## Li5Br4F (R-3m)
DFT-PBEsol results
remark: doubtful: the cell is unstable against strain in DFT
Hill Young's modulus E$_{H}$: 28.64 GPa
ν$_{H}$: 0.353
polycrystalline longitudinal elastic wave velocity v$_{l}$: 3.641 km/s
transverse elastic wave velocity in the polycrystal: 1.734 km/s
Debye temperature derived from elastic moduli: 223.2 K

## Ag3Al (R-3m)
HSE12s results
V/N: 17.3 Å^3/atom

## VSi (P2$_{1}$3, no. 198)
DFT-r2SCAN results
DOS within ~0.2 eV of E$_{F}$: 0.445 states/eV per atom

## BeIn2SiN4 (I-42m)
DFT (LDA) results
computed smallest direct gap: 1.436 eV

## CuSc$_{4}$AlTe$_{8}$ (P$\bar{4}$2m, no. 111)
r2SCAN+rVV10+SOC results
hole eff. mass (directional harmonic avg.): 1.021 m_e

## Mg2HfRh4In (P4/mmm)
WC results
remark: doubtful: it includes the strain energy of another functional's geometry
ΔE$_{f}$: -0.71 eV/atom

## LuTaSe$_{4}$ (P2/c, no. 13), -3% uniaxial deformation along [010], cell otherwise fixed
PET-OMat-S (machine-learned potential) results
lowest optical phonon frequency at Γ (imaginary shown as negative): 45.42 cm-1

## SrCaNBr (P2/m)
rev-vdW-DF2 results
computed electronic band gap: 2.03 eV

## MnRh$_{2}$Al$_{3}$ (P4/mmm, no. 123), ε$_{biax}$ = +1.5% in the (001) plane
DFT-r2SCAN results
DOS within ~0.2 eV of E$_{F}$: 0.294 states/eV per atom
spin polarization around the Fermi energy: 19.70 %
largest atomic spin magnetic moment: 3.088 Bohr magnetons
energy relative to the unstrained structure: 4.262 meV per atom
average of the two in-plane principal stresses (tension taken as positive): 3.090 GPa

## BiScSeTe2 (R-3m)
HISS+SOC results
remark: doubtful: the gap is so narrow that the bands may be crossed or inverted
computed electronic band gap: 0.04 eV

## MgZnP (C2/m, no. 12)
PET-OMat-S (machine-learned potential) results
V/N: 18.9 Å^3/atom

## Ti$_{6}$Mn$_{3}$TlIn$_{2}$ (Cmmm, no. 65)
DFT-r2SCAN results
ΔE$_{f}$: -0.15 eV/atom

## K$_{2}$Li$_{2}$ThO$_{4}$ (C2/m, no. 12), ε$_{biax}$ = -1.5% in the (001) plane
PET-MAD-S 1.6 (machine-learned potential) results
energy relative to the unstrained structure: 2.399 meV per atom
average of the two in-plane principal stresses (tension taken as positive): -1.655 GPa

## Bi$_{2}$O$_{3}$ (bismuth oxide) (R$\bar{3}$c, no. 167)
DFT-r2SCAN results
remark: doubtful
lowest optical phonon frequency at Γ (imaginary shown as negative): 73.86 cm-1

## In3Ga3SeS2Te3 (P1)
r2SCAN+D3(BJ) results
V/N: 28.5 Å^3/atom

## stannite copper zinc silicon sulfide
vdW-DF2 results
Debye temperature derived from elastic moduli: 359.1 K

## AgHg$_{2}$GaSe$_{4}$ (I$\bar{4}$2m, no. 121)
DFT-r2SCAN results
ΔE$_{f}$: -0.40 eV/atom

## Sc$_{2}$InN$_{3}$ (C2/m, no. 12)
PET-OMAD-S (machine-learned potential) results
ΔE$_{f}$: -1.31 eV/atom

## Eu2PdCuP2 (P-6m2)
MACE-MPA-0 (machine-learned potential) results
Hill shear modulus: 36.55 GPa
Hill Young's modulus E$_{H}$: 93.93 GPa
elastic stiffness coefficient c$_{11}$: 149.0 GPa
elastic stiffness coefficient c$_{12}$: 64.76 GPa
elastic stiffness coefficient c$_{13}$: 43.11 GPa
elastic stiffness coefficient c$_{33}$: 87.19 GPa

## CdCu$_{2}$O$_{3}$ (Pmmn, no. 59)
DFT-PBEsol results
Γ-point frequency of the computational cell's topmost phonon branch: 571.2 cm-1

## HgWN$_{2}$ (P6$_{3}$/mmc, no. 194)
LAK results
remark: doubtful: it includes the strain energy of another functional's geometry
ΔE$_{f}$: 0.23 eV/atom

## CdZnSSe (P3m1), -2.4% biaxial strain in the (0001) plane
DFT-r2SCAN results
energy relative to the unstrained structure: 9.763 meV per atom
average of the two in-plane principal stresses (tension taken as positive): -2.778 GPa

## MgNb2Ni3 (P4/mmm), -0.8% biaxial strain in the (001) plane
HSEsol results
V/N: 13.3 Å^3/atom

## BeZn$_{2}$CdSe$_{4}$ (P$\bar{4}$2m, no. 111), at the lattice parameters of BeZn$_{2}$CdS$_{4}$
DFT-PBEsol results
ε(0): 9.0

## orthorhombic B2 Cu1 Ti2 (Cmmm)
DFT-PBEsol results
polycrystalline longitudinal elastic wave velocity v$_{l}$: 8.400 km/s
transverse elastic wave velocity in the polycrystal: 5.153 km/s
Debye temperature derived from elastic moduli: 771.5 K

## InGa$_{4}$N$_{5}$ (Imm2, no. 44)
DFT-r2SCAN results
conduction-band effective mass: 0.14 m_e

## In$_{2}$Ga$_{2}$P$_{3}$Sb (R3m, no. 160)
DFT-r2SCAN results
mass per unit volume: 4.823 g cm⁻³
mean distance to the closest neighbouring atom: 2.487 Å
cell length a: 4.139 Å
lattice parameter c: 40.64 Å
P-site bond length averaged over the 4 nearest neighbours: 2.517 Å

## Sc3In2Al2N7 (R-3m), -2% biaxial strain in the (0001) plane
DFT-HSE06 results
lowest optical phonon frequency at Γ (imaginary shown as negative): 79.63 cm-1

## BeS (P63/mmc)
rev-vdW-DF2 results
energy relative to wurtzite: 498.2 meV per atom

## NbNi$_{2}$Al (P6$_{3}$/mmc, no. 194)
DFT-PBEsol results
DOS within ~0.2 eV of E$_{F}$: 0.598 states/eV per atom
Hill shear modulus: 91.43 GPa
Hill Young's modulus E$_{H}$: 237.6 GPa
elastic stiffness coefficient c$_{11}$: 327.0 GPa
elastic stiffness coefficient c$_{12}$: 134.5 GPa
elastic stiffness coefficient c$_{13}$: 119.2 GPa

## ZrTa7 (P4/mmm)
DFT-HSE06 results
ΔE$_{f}$: 0.07 eV/atom

## ScInS$_{2}$ (P6$_{3}$/mmc, no. 194)
DFT-HSE06 results
computed smallest direct gap: 2.221 eV
ΔE relative to R3m: -13.60 meV per atom